amorphous Fe46Co35Hf10Zr9
functional: r²SCAN
remark: a learned potential made the glass; some cells are partly ordered
density: 8.95 g/cm^3

melt-quenched amorphous Al₂₆.₄Zr₇.₂Hf₄.₂O₆₂.₃
functional: r²SCAN+rVV10
remark: a learned potential made the glass
density: 4.557 g/cm^3
elastic modulus (E): 152.765 GPa
average number of nearest neighbors per cation: 5.158
mean nearest-neighbour bond distance: 1.922 Å
formation energy: -3.370 eV atom⁻¹